Q: What does HSE06 give for B2 CoTi (No. 221) (remark: doubtful)?
A: The electronic DOS in a window of about ±0.2 eV centered on the Fermi energy is 0.312 states/eV per atom, the spin polarisation of the electronic states near the Fermi level is 61.95 % and the max. atomic spin moment ms is 1.723 μ_B.

Q: What does OFR2 give for tetragonal RuSr2Se4 (No. 139)?
A: The electronic DOS in a window of about ±0.2 eV centered on the Fermi energy is 0.811 states/eV per atom.

Task: estimate the WC result for orthorhombic CoRuWSi3 (No. 25).
Answer: electronic DOS in a window of about ±0.2 eV centered on the Fermi energy 0.434 states/eV per atom

Q: What does rMS-RPBEl give for Fe6GaTl (P4/mmm) (+1.5% biaxial strain in the (001) plane)?
A: The electronic DOS in a window of about ±0.2 eV centered on the Fermi energy is 0.452 states/eV per atom, the spin polarisation of the electronic states near the Fermi level is -50.72 % and the max. atomic spin moment ms is 2.578 μ_B.